{"compound": "Ge(TeO3)2", "space_group": "P2_1/c", "method": "GW (G₀W₀@r²SCAN)", "calculated band gap [eV]": 6.25}
{"compound": "K4NaNp3O12", "space_group": "I4/mmm", "method": "r²SCAN+U", "nearest neighbours (Np–O) [Å]": 1.87, "nearest neighbours (Na–O) [Å]": 2.41, "nearest neighbours (K–O) [Å]": 3.03}
{"compound": "SrCaCu4Al2", "space_group": "P-6m2", "method": "r2SCAN", "absorption of a small sphere in water (400 to 700 nm) [μm²/μm³]": 43, "absorption of a small sphere in water (700 to 1350 nm) [μm²/μm³]": 4.6}
{"compound": "C6H4N2O6", "space_group": "P2_1/c", "method": "r²SCAN+rVV10", "electron mass (along b) [m_e]": 5.4, "electron mass (at 12° from c) [m_e]": 29}
{"compound": "Tl2CuRhBr6", "space_group": "Fm-3m", "method": "r²SCAN + SOC", "valence spin splitting [meV]": 0.00, "valence spin splitting coefficient α [eV Å]": 0.00, "conduction spin splitting [meV]": 0.00, "conduction spin splitting coefficient α [eV Å]": 0.00}
{"compound": "Ca2SnBi6", "space_group": "C2/m", "method": "r²SCAN+rVV10", "absorption of a small sphere in water (400 to 700 nm) [μm²/μm³]": 13, "absorption of a small sphere in water (700 to 1350 nm) [μm²/μm³]": 3.7}
{"compound": "C10H18Cl4CoN2O2", "space_group": "P-1", "method": "r²SCAN+rVV10", "volume [Å³/atom]": 10.5}
{"compound": "La2RhAg", "space_group": "P21/m", "method": "r2SCAN", "bulk modulus [GPa]": 52}
{"compound": "Ca3Al4Si2", "space_group": "C2/m", "method": "r2SCAN", "states at the Fermi level per eV per atom of its element (Ca 3d)": 0.38, "states at the Fermi level per eV per atom of its element (Al 3p)": 0.26, "states at the Fermi level per eV per atom of its element (Si 3p)": 0.13}
{"compound": "Cr2S3", "space_group": "P-3", "method": "r2SCAN", "mean Bader charge (Cr) [e]": 1.41, "mean Bader charge (S) [e]": -0.94}
{"compound": "KInP2S7", "space_group": "C2", "method": "r²SCAN+rVV10", "nearest neighbours (P–S) [Å]": 2.01, "nearest neighbours (In–S) [Å]": 2.60, "nearest neighbours (K–S) [Å]": 3.36}
{"compound": "CsTlCo2Br8", "space_group": "P-1", "method": "HSE06", "calculated least direct gap [eV]": 1.71, "calculated band gap with spin-orbit coupling [eV]": 1.69}